PBE gives a nanosheet of GeSb$_2$Se$_4$ (bilayer, one layer rotated by 180°, Se over deeper-lying Se) (remark: doubtful) a work function Φ of 5.58 eV.

r²SCAN+rVV10 predicts that a nanosheet of cadmium(II) chloride (bilayer, one layer rotated by 180°, Cl over deeper-lying Cl) has a calculated minimum direct band gap of 4.379 eV.